DFT results

Crystal; System; Theory; Spontaneous polarization P_s (half the switched charge along c) [μC/cm2]
Pca2_1 HfO2 with 12.5 cat.% Y clustered on adjacent cation sites and compensating V_O on 3.12% of O sites; stress-free Hf28Y4O62 supercell, uniform ferroelectric switching through the tetragonal phase; GGA-PBEsol; 41.7
orthorhombic HfO2 (Pca21, No. 29) with 6.25% of its cations replaced by Y, one (001) cation plane being filled before the adjacent one is started, and 1.56% of its O sites left vacant to balance the charge; stress-free Hf30Y2O63 supercell, uniform ferroelectric switching through the tetragonal phase; LDA; 52.2